Computed values

At the DFT (r2SCAN) level, In2STeSe (space group Cc) shows an E_f of -0.61 eV atom⁻¹. At the hybrid DFT (HSE06) level, YLaInSn (space group F-43m) shows a theoretical E_gap of 0.00 eV. At the DFT (PBEsol) level, Y3GaO6 (space group Cmc21, #36) (external pressure of 12 GPa) shows a cell volume per atom of 12.2 Å³ per atom. According to r2SCAN+D3(BJ), Bi4Se3 (space group R-3m, #166) has an a of 4.260 Å, a length of lattice vector c of 82.39 Å, a density of 8.254 g/cm³ and a mean nearest-neighbour distance of 2.940 Å. According to PET-OMat-S (machine-learned potential), La2AsTe (space group R-3m) (+1% biaxial strain in the (11-20) plane, other dimensions held) has a lowest q = 0 optical phonon frequency ν_opt (minus sign if imaginary) of 90.23 cm⁻¹. According to DFT (PBEsol), MgCuInSn (space group P3m1) has a (ρλ)_ab of 14.84 10⁻¹⁶ Ω m², a ρλ along the c-axis of 16.29 10⁻¹⁶ Ω m², a ν_VRH of 0.276, a longitudinal acoustic velocity (polycrystalline average) of 3.995 km s⁻¹, a transverse wave speed cT in a polycrystalline solid of 2.224 km s⁻¹ and a Debye temperature from elastic constants of 264.6 K. At the DFT (PBEsol) level, MgYAlPb2 (space group P3m1, #156) shows a C33 of 83.56 GPa, a C44 of 28.46 GPa, a ν_VRH of 0.293, a longitudinal acoustic velocity (polycrystalline average) of 3.521 km s⁻¹, a transverse wave speed cT in a polycrystalline solid of 1.904 km s⁻¹ and a Debye temperature from elastic constants of 211.7 K. According to rVV10, TiSTe (space group P-3m1, #164) ((0001) in-plane biaxial strain of -3%) (remark: without LO-TO splitting) has a highest Γ-point phonon frequency of 363 cm⁻¹. At the hybrid DFT (HSE06) level, PbZn3S4 (space group P-43m) shows an a of 5.723 Å, a density of 4.710 g/cm³ and a mean nearest-neighbour distance of 2.444 Å. At the DFT (r2SCAN) level, KTlI2 (space group R3m, #160) (in the RbTlI2 lattice) shows a theoretical smallest direct gap of 3.328 eV. At the DFT (PBEsol) level, Cs2AuCl (space group R3m) (remark: without LO-TO splitting) shows a highest Γ-point phonon frequency of 113 cm⁻¹. At the HSE12 level, Na2YBiO4 (space group P2/m, #10) (external pressure of 2.5 GPa) shows a cell volume per atom of 13.9 Å³ per atom.